r²SCAN+rVV10 gives a polar Pca2_1 Hf0.5Zr0.5O2(001) slab between the (110) faces of two tungsten electrodes shorted together (8 cation planes thick, ordered alloy, bcc W strained to fit the film, abrupt single-domain model, polarization counted from cubic fluorite, with Ti in place of the metal of the electrode's first plane at its top interface, polarized toward the top interface, at the interface that the polarization points toward) (remark: not checked against measurements; the film reconstructed here) an areal density of contacts from the film's O to the electrode's Ti of 22.7 per nm², a shortest length of contacts from the film's O to the electrode's Ti of 1.94 Å, a mean length of contacts from the film's O to the electrode's Ti of 2.15 Å, an areal density of contacts from the film's Zr to the electrode's Ti of 16.4 per nm², a shortest length of contacts from the film's Zr to the electrode's Ti of 2.77 Å and a mean length of contacts from the film's Zr to the electrode's Ti of 3.35 Å.

r²SCAN+rVV10 predicts that a shorted FeCAP made of (001)-oriented Pca21 Hf0.5Zr0.5O2 and (111)-oriented, titanium-terminated TiN electrodes (8 cation planes thick, ordered alloy, rock-salt TiN strained to fit the film, single domain, polarization counted from cubic fluorite, with Al in place of all the outermost cations and 1/2 O removed for each outermost cation at its top interface, polarized toward the top interface, at the interface that the polarization points away from) (remark: not checked against measurements; an interface reacted) has an areal density of contacts from the film's O to the electrode's Ti of 22.7 per nm², a shortest length of contacts from the film's O to the electrode's Ti of 2.08 Å, a mean length of contacts from the film's O to the electrode's Ti of 2.16 Å, an areal density of contacts from the film's Zr to the electrode's Ti of 13.9 per nm², a shortest length of contacts from the film's Zr to the electrode's Ti of 2.90 Å and a mean length of contacts from the film's Zr to the electrode's Ti of 3.47 Å.